Simulation summary

compound; space group; case; theory; result
oxygen-deficient ferroelectric o-phase Hf₀.₇₅Zr₀.₂₅O₂ (Pca2_1), uncompensated, O-site vacancy fraction 4.69%; -; zero pressure, one Hf₂₄Zr₈O₆₁ SQS; r2SCAN+rVV10; "density 9.383 g/cm³; effective polar phonon frequency 312 cm-1"
Mo3Al; Pm-3n; antisite disorder, long-range order parameter 0.89, where 1 is ordered and 0 random; GGA-PBEsol; "density 8.80 g/cm³; volume change from the perfect crystal with as many sites (uncertain by 0.5 points or more) 0.5 %"
titanium-doped HfO₂, monoclinic P21/c polymorph, 25% cation-site doping; -; zero pressure, one Hf₂₄Ti₈O₆₄ SQS; r2SCAN+rVV10; "density 8.938 g/cm³; effective polar phonon frequency 329 cm-1"
solid Zn(C14H28N3OS)2 (C14H28N3OS has SMILES CC(C)N(C(=O)N=C([S-])N(C(C)C)C(C)C)C(C)C); -; crystal type: molecular, space group: P21, formula units per primitive cell: 2; rev-vdW-DF2; "density 1.225 g/cm³; lattice constant along the unique axis 13.199 Å; lowest optical phonon wavenumber at Γ 23 cm-1"
wz-AlN:Ca,Hf with 16.7% Ca and 16.7% Hf as percentages of all cation sites; -; (0001) film, εxx = εyy = -1%, single SQS cell (Al₃₂Ca₈Hf₈N₄₈); r2SCAN+rVV10; "density 4.740 g/cm³; effective polar phonon frequency (perpendicular to c) 572 cm-1; effective polar phonon frequency (along c) 485 cm-1"
Hf₀.₅Zr₀.₅O₂ (Pca2₁) doped with C at 12.5% of the cation sublattice; -; zero pressure, one Hf₁₄Zr₁₄C₄O₆₄ SQS; r2SCAN+rVV10; "density 7.478 g/cm³; effective polar phonon frequency 308 cm-1"
wurtzite GaN with Gd on 16.7% of the cation sites; -; stress-free, one quasi-random Ga40Gd8N48 cell; r2SCAN+rVV10; "density 6.613 g/cm³; effective polar phonon frequency (perpendicular to c) 510 cm-1; effective polar phonon frequency (along c) 461 cm-1"
wurtzite AlN with Zn on 25% of the cation sites and Sn on 25% of the cation sites; -; stress-free, one quasi-random Al24Zn12Sn12N48 cell; r2SCAN+rVV10; "density 5.159 g/cm³; effective polar phonon frequency (perpendicular to c) 537 cm-1; effective polar phonon frequency (along c) 504 cm-1"